gaseous CuH(vtms), name: hydrido(vinyltrimethylsilane)copper
functional: binary-encounter-Bethe (BEB) theory on G0W0 levels//ωB97X-D3(BJ)
remark: not checked against measurements
maximum total electron-impact ionization cross section: 21.6 Å²
incident electron energy at maximum ionization cross section: 80 eV

gaseous Sb(NHMe)3, name: tris(methylamido)antimony
functional: binary-encounter-Bethe (BEB) theory on Hartree-Fock orbitals with an ωB97M-V threshold
remark: this method missed its lab check
maximum total electron-impact ionization cross section: 19.8 Å²

gaseous Al(nPr)Cl, name: chloro(propyl)aluminium
functional: binary-encounter-Bethe (BEB) theory on Hartree-Fock orbitals with an ωB97M-V threshold
remark: this method missed its lab check
maximum total electron-impact ionization cross section: 14.5 Å²

gaseous BHBr2, name: dibromoborane
functional: binary-encounter-Bethe (BEB) theory on Hartree-Fock orbitals with an ωB97M-V threshold
remark: this method missed its lab check
maximum total electron-impact ionization cross section: 9.78 Å²

gaseous B(O)Me, name: methyloxoboron
functional: binary-encounter-Bethe (BEB) theory on G0W0 levels//ωB97X-D3(BJ)
remark: this method missed its lab check
maximum total electron-impact ionization cross section: 6.04 Å²

gaseous GeOF, name: fluorooxogermanium
functional: binary-encounter-Bethe (BEB) theory on G0W0 levels//ωB97X-D3(BJ)
remark: this method missed its lab check
maximum total electron-impact ionization cross section: 5.78 Å²

gaseous SiH2(CF3), name: dihydrido(trifluoromethyl)silicon
functional: binary-encounter-Bethe (BEB) theory on G0W0 levels//ωB97X-D3(BJ)
remark: this method missed its lab check
maximum total electron-impact ionization cross section: 8.78 Å²

gaseous Sn(GeH3)Cl3, name: trichloro(germyl)tin
functional: binary-encounter-Bethe (BEB) theory on Hartree-Fock orbitals with an ωB97M-V threshold
remark: this method missed its lab check
maximum total electron-impact ionization cross section: 16.6 Å²

gaseous AlMe(NH2), name: amido(methyl)aluminium
functional: binary-encounter-Bethe (BEB) theory on G0W0 levels//ωB97X-D3(BJ)
remark: this method missed its lab check
maximum total electron-impact ionization cross section: 9.74 Å²

gaseous MoCl3(OiPr), name: trichloro(isopropoxo)molybdenum
functional: binary-encounter-Bethe (BEB) theory on G0W0 levels//ωB97X-D3(BJ)
remark: not checked against measurements
maximum total electron-impact ionization cross section: 25.3 Å²
incident electron energy at maximum ionization cross section: 73 eV